Simulation summary

Compound; Space group; Case; Functional; Remark; Phonon frequency (below which 50% of the heat is carried) [THz]; Phonon mean free path (below which 50% of the heat is carried) [nm]
cubic AlSb; -; point defect H_Sb, q = 0, H displaced into an interstitial–vacancy-like geometry, n_def = 1 × 10²⁰ cm⁻³, T = 300 K, BTE-RTA; PBEsol (partly with r2SCAN force constants) + T-matrix and Boltzmann transport; "the same calculation in r2SCAN missed its lab check; rough, as an atom is too loosely held to be harmonic"; 1.6; 18
4H-SiC; P63mc; point defect Ca_C, 4H, h-site C, charge +3, 1 unpaired electron, Ca off-site, no free-carrier scattering, 1×10²⁰ cm⁻³, 300 K, RTA; HSE06 (partly with r2SCAN force constants) + T-matrix and Boltzmann transport; "the same calculation in r2SCAN missed its lab check on dopants that give free carriers; the defect's scattering is probably a little low; leaves out scattering by the defect's spin or reorientation; may not be converged in the phonon mesh; rough, as its electronic state depends on the k-points"; 2.6; 480
wurtzite InN; -; point defect Si_In, charge state +1, free-carrier scattering neglected, defect concentration 1 × 10²⁰ cm⁻³, T = 300 K, RTA; r2SCAN + T-matrix and Boltzmann transport; "this method missed its lab check on dopants that give free carriers; the defect's scattering is probably a little low"; 1.6; 410
zinc-blende GaAs; F-43m; point defect Au_Ga, neutral defect with 2 unpaired electrons, concentration 1 × 10²⁰ cm⁻³, T = 300 K, RTA; HSE06 (partly with r2SCAN force constants) + T-matrix and Boltzmann transport; "the same calculation in r2SCAN missed its lab check; leaves out scattering by the defect's spin or reorientation; rough, as its electronic state depends on the k-points"; 2.5; 73
B1 MgO; -; point defect As_Mg, RTA solution at 300 K, charge-neutral centers with 1 unpaired electron, N_def = 1×10^20 cm^-3; HSE06 (partly with r2SCAN force constants) + T-matrix and Boltzmann transport; "the same calculation in r2SCAN missed its lab check; leaves out scattering by the defect's spin or reorientation"; 6.1; 22
rhombohedral ZnInGaO4; R3m; point defect B_In, ordered model, charge +3, 1 unpaired electron, B relaxed off the site, no free-carrier scattering, 1e20 defects/cm³, 300 K, relaxation-time approximation; r2SCAN + T-matrix and Boltzmann transport; "this method missed its lab check on dopants that give free carriers; the defect's scattering is probably a little low; leaves out scattering by the defect's spin or reorientation; the real, disordered material conducts heat much less well"; 1.3; 220
wurtzite AlN; P63mc; interstitial Au, charge +1, no free-carrier scattering, 1e20 defects/cm³, 300 K, relaxation-time approximation; HSE06 (partly with r2SCAN force constants) + T-matrix and Boltzmann transport; "the same calculation in r2SCAN missed its lab check on dopants that give free carriers; the defect's scattering is probably a little low; rough, as an atom is too loosely held to be harmonic"; 6.0; 51
B4 ZnO; -; point defect Na_i, charge state +1, free-carrier scattering neglected, defect concentration 1 × 10²⁰ cm⁻³, T = 300 K, RTA; HSE06 (partly with r2SCAN force constants) + T-matrix and Boltzmann transport; "the same calculation in r2SCAN missed its lab check on dopants that give free carriers; the defect's scattering is probably a little low"; 1.7; 210